Computed values

r²SCAN gives Au3CuMn [C2/c] a theoretical band gap E_g of 0.00 eV.

GGA-PBEsol gives CGe2 [C222_1] a Debye temperature from elastic wave velocities of 498.3 K.

GAM predicts that BPd2 [Pnnm] ((001) biaxial strain, ε = +2.25%) has a density of states N(E) averaged over approximately E_F ± 0.2 eV of 0.284 states/eV per atom.

HSE predicts that AcLaSeTe3Tl2 [C2/m] has a lattice constant a of 16.20 Å, a unit-cell edge length b of 9.344 Å, a c-axis lattice parameter of 9.754 Å, a D_calc of 6.711 g/cc, an average nearest-neighbor distance ⟨d_NN⟩ of 3.230 Å and a cell angle beta (conventional cell) of 124.0 degrees.

HISS+SOC gives Ag2CdSnSTe3 [Cc] (remark: doubtful: it includes the strain energy of another functional's geometry) a total energy minus that of the Cm configuration in which 67% of pairs are unlike of 1.166 meV/atom.

r2SCAN+rVV10 predicts that F6PtTa [C2/m] has a shortest Pt nearest-neighbour distance of 2.173 Å and a longest Pt–neighbour distance in the first coordination sphere of 2.173 Å.

TASK gives C8H32N4O16P4 [I-4] (pressure: 2 GPa) (remark: doubtful) a harmonic average of the effective mass of holes over crystal directions of 7.965 m_0.

GLLB-SC gives BiFS [P6_3mc] (constrained to the BiSeF lattice) a conduction-band effective mass of 0.56 m_0.

HSE gives ordered Al0.75Ga0.25O [C2] (+2% biaxial (001) strain at constant perpendicular cell length) a theoretical min. direct gap of 3.811 eV, a median energy of optical transitions of 8.180 eV, a total energy per atom referenced to zero strain of 9.544 meV/atom and an average in-plane stress (tensile positive) of 5.961 GPa.

r²SCAN gives Cu2HfScSi2 [P2_1/m] ((100) biaxial strain, ε = +2.4%) a density of states N(E) averaged over approximately E_F ± 0.4 eV of 0.415 states/eV per atom and an average in-plane stress (tensile positive) of 6.593 GPa.

GGA-PBEsol predicts that Be3CdZn3S7 [R3m] has an average volume per atom of 17.8 Å^3/atom.

HSE predicts that Ba2InSnP [P21/m] has a theoretical min. direct gap of 0.424 eV.

In experiments on CSi (6H), the band gap is 3.02 eV (below 5 K). HSE gives CSi [P3m1] a theoretical band gap E_g of 2.63 eV.

rev-vdW-DF2 predicts that HfNbS6Sn [P-31c] has an average volume per atom of 21.9 Å^3/atom.

GW (G0W0@r2SCAN) gives Ag4Ge2S4SeTe [Cm] ((001) biaxial strain, ε = +2%) a theoretical min. direct gap of 1.292 eV.

GGA-PBEsol gives BePb5S4Te2 [P3m1] a conduction-band effective mass of 0.40 m_0.